Compound & Symmetry & Case & Theory & Remark & Result \\
\hline
H transfer to the surface (SiH₃Cl* → SiH₂Cl* + H*) on the Si-terminated NbSi₂(10-12) slab with a preadsorbed Br layer of 6.5 atoms nm⁻² & - & A = 1.53 nm² & harmonic transition-state theory on RPBE//rev-vdW-DF2 & the surface itself rearranges; the layer rearranges into a higher form than its reference, and a lower one may exist; getting through the layer probably has a higher barrier & log10 of the backward rate constant in site⁻¹ s⁻¹ at 300 °C and unit coverages 6.8; log₁₀ of the reaction probability per gas-surface collision at 300 °C, without blocking by the layer -17.9 \\
a single W adatom on Al(111) with In in a quarter of its top layer & - & - & transition-state theory on RPBE & not checked against measurements; the search for paths was incomplete; a lower route may have been missed; the adatom is metastable, as it's lower once it enters or rearranges the surface; a saddle lies slightly off the traced path; functionals disagree on its spin; the added element's arrangement is assumed; the prefactor is assumed, and may be tenfold off & surface exchange rate per path for the adatom at 25 °C 12 s⁻¹; surface exchange rate per path for the adatom at 100 °C 3400 s⁻¹; surface exchange rate per path for the adatom at 250 °C 2.3e+06 s⁻¹; surface exchange rate per path for the adatom at 400 °C 9.1e+07 s⁻¹ \\
gas-phase ligand-exchange reaction WH₃(O)F + SiH₄ → WH₄(O) + SiH₃F & - & - & PBE0-D3(BJ)//ωB97X-D3(BJ) (ωB97X-V for some structures) & not checked against measurements; the saddle lies below the separated products & activation enthalpy ΔH‡ at 298 K for the singlet pathway from isolated reactants 47.2 kJ mol⁻¹ \\
Si0.5Ge0.5(100)-(2×1), with one H on each dimer atom & - & surface Si atom (bonded to 2 H and 2 Si; 0.1 Å below the adsorbate-free surface's top heavy atom) beside intact adsorbed CH2, coverage 0.82 per nm² & r2SCAN ΔSCF on r2SCAN+rVV10 geometries & one random arrangement of the alloy; partly dissociated, with a bond stretched by over 18%; at best metastable, as a reacted form is lower; a bond of the surface opens & Si 2p3/2 core-level shift excluding final-state screening, relative to the same line of the substrate 0.32 eV; final-state (screening) contribution to the Si 2p3/2 binding energy shift from the substrate line 0.29 eV \\
V_As near the interface of coherently strained In₀.₅Al₀.₅As on In₀.₅Ga₀.₅As(001) & - & distance into In₀.₅Al₀.₅As from interface 1: 5.1 Å, first coordination shell of 2 Al and 2 In & HSE & one site in one model; includes a wider rearrangement of the stack; this method missed its lab check & U_eff (q = -1) 0.65 eV \\
CuAu-I ordered In₀.₅Ga₀.₅As & P-4m2 & vacancy-S pair (VGa–SAs), In and Ga in alternate (001) planes (the real alloy is mostly random), charge -2, Cs symmetry, atom: the defect's S, with 1 Ga and 2 In as neighbours & r²SCAN & - & on-site IFC along the stiffest principal axis (rest of the lattice fixed) 8.49 eV/Å²; on-site IFC (intermediate axis, other atoms fixed) 8.29 eV/Å²; self-force constant along the softest principal axis with the rest of the lattice frozen 3.16 eV/Å² \\
monolayer GaS on a polar monolayer of α-In2Se3-type Ga2Te3 & - & 2×2 on √3×√3 cells, rotated by 30°, the polar layer strained to fit, as the polar layer's dipole switches from away from GaS to toward it & rev-vdW-DF2 & not checked against measurements & change in electrostatic potential difference (top vacuum minus bottom vacuum) 1.352 V; ΔCBO (GaS CBM − polar-layer CBM) -0.685 eV; change in the site-averaged electrostatic potential difference (GaS minus polar layer) 0.647 V \\
monoclinic Ga₂O₃ & - & Si-Li pair (SiGa–LiGa), lowest-energy structure taken separately for each charge & HSE & the supercell may bias an open shell's anisotropy; not checked against measurements & algebraically smallest eigenvalue of Pij, the elastic dipole tensor, in the +1 charge state with EF at the valence-band edge (positive if the crystal expands) -6.5 eV; elastic dipole tensor, middle principal component, q = +1, EF at VBM, positive if the defect expands the lattice -2.1 eV; largest principal value of the elastic dipole tensor in charge state +1 with the Fermi level at the VBM (positive for lattice expansion) -0.2 eV \\
(100) LiF & - & reaction Li(CF3COO)* → Li vacancy + Li(CF3COO)(g) at a top Li atom (originally bonded to 5 F), cell area 1.18 nm² & r2SCAN+rVV10 & not checked against measurements & energy change on desorption of the etch product 3.27 eV \\
gaseous Fe(C2Me2)(CO)4 & - & name: (2-butyne)tetracarbonyliron & ωB97X-D3(BJ) & - & Hirshfeld partial charge on iron -0.05 e; Hirshfeld charge on the 2-butyne ligand 0.02 e; lowest carbonyl ligand Hirshfeld charge q(CO) -0.03 e; most positive Hirshfeld fragment charge of any coordinated CO 0.04 e \\
(110) MgF₂ & - & ligand transfer F* + B(CH3)3 → CH3* + BF(CH3)2, which hands CH3 to a top Mg atom (originally bonded to 5 F), cell area 1.58 nm² & r2SCAN+rVV10 & this method missed its lab check on barriers; a lower path may exist; the product has a lower form & effective activation energy Ea,eff (largest uphill climb from any state to a later one, desorption included) 3.23 eV \\
a-In–Ga–Zn–O with cation ratio In:Ga:Zn = 2:1:3 & - & In atom (bonded to 6 O; to 5 O without the defect; 3.64 Å from the defect) at interstitial H (charge -1; as H on metal; nearest metals Zn at 1.7 Å, Zn at 1.9 Å, Zn at 2.5 Å, Zn at 2.8 Å and Zn at 3.1 Å) & r²SCAN & such values missed their lab check, which had only other elements; a learned potential made the glass; usually not the lowest form at this charge; includes a lasting rearrangement of the glass & ¹¹⁵In nuclear quadrupole coupling constant (C_Q) 230 MHz; electric-field-gradient (EFG) asymmetry η 0.72 \\
the reaction SiBr3* → SiBr2* + Br* on Mo/Si-terminated tetragonal MoSi2(110) & - & - & rev-vdW-DF2 & - & breaking Si-Br bond distance at the TS 3.87 Å; magnitude of the TS imaginary frequency with the slab atoms held fixed 10 cm^-1; Q_ads^TS (Bader, net) -0.72 e; ZPE correction to the forward barrier 0.00 eV \\
reaction Ru(chd)(CO)3* + O* → Ru(cyclo[CH2CHCHCHCHCH])(CO)3* + OH* on Ru(10-15) & - & chd: 1,3-cyclohexadiene & rev-vdW-DF2 & this method puts whole depositions too far uphill; an adsorbate's ring lies on the surface, and has nearly left its metal & reaction energy relative to isolated adsorbed species, without coadsorbate interactions -0.46 eV \\
Cl monomer on Rh(100) & - & - & RPBE & not checked against measurements & E_ads (vs. isolated atom, negative = bound) -3.200 eV \\
Mo(C6H6) adsorbed on Si-terminated Mo3Si(110) precovered with 17.7 Si per nm² & - & 1.35 nm² cell & optB88-vdW//rev-vdW-DF2 & the same calculation in rev-vdW-DF2 missed its lab check on clean surfaces; the search may have missed a lower arrangement of the layer & formation energy w.r.t. Mo(s) + CH₄(g) + H₂(g) 5.20 eV; ΔE_ads relative to the clean surface (positive = weaker adsorption) -0.01 eV \\
Be+Hf co-substituted AlN in the zinc blende structure (cation site fractions: Be 12.5%, Hf 12.5%) & - & unstressed, disorder represented by a single Al₃₆Be₆Hf₆N₄₈ quasirandom cell & DFT-LDA & not checked against measurements & E − Ewz 42.5 meV per formula unit \\
aqueous H₂O₂ etch step on an oxidized W nitride surface (cluster WO₂(OH)-NHWO₂OH, W-N bond broken, O-O bond kept) & - & 3 additional explicit waters, etchant concentration 1 mol/L, via initial coordination of the entering group to the metal & ωB97M-V/SMD//B3LYP-D4 & this method missed its lab check; the metal has fewer neighbors than in many solids, so may react far more easily than its film; the metal may hold too few waters; ωB97M-V's barriers on metals are below measured ones; forms with a further bridge, which can be much lower, were left out & gas-phase electronic energy component of the Gibbs free energy of activation at 25 °C -60.3 kJ mol⁻¹; continuum solvation correction ΔΔG_solv to the free-energy barrier at 25 °C 97.6 kJ mol⁻¹; zero-point vibrational energy (ZPVE) contribution to the Gibbs energy of activation at 25 °C -7.3 kJ mol⁻¹; thermal enthalpy contribution to the Gibbs free energy of activation at 25 °C -1.7 kJ mol⁻¹; entropic barrier −TΔS‡ at 25 °C 2.9 kJ mol⁻¹ \\
Os-Al compound OsAl & Pm-3m & free-standing wire, 0.99 nm across and running along [110],, longitudinal transport at 300 K, one 24-atom Al₁₂Os₁₂ unit per period & r²SCAN & not checked against measurements; partly reconstructed from the ideal cut; very sensitive to the Fermi level & ballistic quantum conductance at ΔEF = -0.2 eV 2.07 G₀; ballistic quantum conductance at ΔEF = -0.1 eV 1.05 G₀; ballistic quantum conductance at ΔEF = +0.1 eV 2.04 G₀; ballistic quantum conductance at ΔEF = +0.2 eV 3.78 G₀ \\
OH-terminated amorphous InGaZnO₄ (6.9 OH nm⁻²) & - & surface O atom (bonded to Ga and In, and to Sn of the adsorbate; 0.4 Å below the adsorbate-free surface's top heavy atom) beside the adsorbed product of the step O-H* + O-Sn(NMe2)3* → (O)2Sn(NMe2)2* + HNMe2 (earlier: Sn(NMe2)4 binds at O-H and loses NMe2 as HNMe2), 0.86 nm⁻² coverage & r2SCAN on r2SCAN+rVV10 geometries & one small patch, and a learned potential made the glass; the surface is metastable, as it has a lower form; the product may have lower forms & Bader atomic charge q(O) in the electronic ground state -1.27 e; final-state partial charge on O from Bader analysis, including the charge of the core hole -0.79 e \\
Ga-Zn-O in the amorphous phase (Ga:Zn at. ratio 2:1) & - & O atom (bonded to 2 Ga and 1 Zn; 2.77 Å from the defect) at an O vacancy holding one H (charge +1; as H on metal; the missing O was bonded to 2 Ga and 1 Zn; nearest metals Zn at 1.7 Å, Ga at 1.8 Å, Ga at 3.1 Å, Ga at 3.3 Å and Ga at 3.3 Å) & r²SCAN & not checked against measurements; a learned potential made the glass; without the cell's charged background, about 0.2 eV higher per unit of positive charge; with the core hole its sign may differ & initial-state O 1s binding energy relative to the average for oxygen in the defect-free film -0.05 eV; initial-state O 1s core-level binding energy shift relative to the same atom in the defect-free structure 0.17 eV \\
ordered Mg₀.₇₅Cd₀.₂₅Te & P-43m & Cd-site Ta (TaCd), atomically ordered alloy, growth limit most favourable to defect formation, tantalum and cadmium chemical potentials of -0.09 and -0.4 eV, respectively, measured from the elements & r2SCAN+rVV10 with HSE06 band edges & not checked against measurements & energy of formation for net charge +2 with the electron chemical potential at the VBM 0.42 eV; energy of formation for net charge +1 with the electron chemical potential at the VBM 1.11 eV; energy of formation for net charge 0 with the electron chemical potential at the VBM 3.33 eV; energy of formation for net charge -1 with the electron chemical potential at the VBM 6.31 eV; energy of formation for net charge -2 with the electron chemical potential at the VBM 9.38 eV; defect formation energy with EF halfway between the VBM and CBM 2.48 eV \\
bixbyite In₂O₃ & - & In-site Co (CoIn), In site with S₆ point symmetry, q = +1, N_unpaired = 1, no scattering by free carriers, 1×10²⁰ defects per cm³ & HSE06 (partly with r2SCAN force constants) + T-matrix and Boltzmann transport & the same calculation in r2SCAN missed its lab check on dopants that give free carriers; leaves out scattering by the defect's spin or reorientation; the change in the bonds probably reaches beyond the atoms calculated & ⟨τph-def⁻¹⟩ at 0.5 THz (mass difference only) 0.0034 ns⁻¹; ⟨τph-def⁻¹⟩ at 1 THz (mass difference only) 0.053 ns⁻¹; ⟨τph-def⁻¹⟩ at 1.5 THz (mass difference only) 0.27 ns⁻¹; ⟨τph-def⁻¹⟩ at 2 THz (mass difference only) 0.90 ns⁻¹; ⟨τph-def⁻¹⟩ at 3 THz (mass difference only) 9.0 ns⁻¹; ⟨τph-def⁻¹⟩ at 4 THz (mass difference only) 21 ns⁻¹ \\
one N atom on suspended 1H-WS₂ monolayer with a closest-spaced top–bottom pair of S vacancies & - & - & r2SCAN+rVV10 & r2SCAN+rVV10 missed the one such barrier measured; bonds of the sheet break open & relative energy ΔE at the permeation TS (vs. free atom) -6.05 eV; energy relative to ½ N₂ at the transition state for passing through -1.27 eV; penetration TS energy referenced to an adatom on the defect-free sheet -5.14 eV \\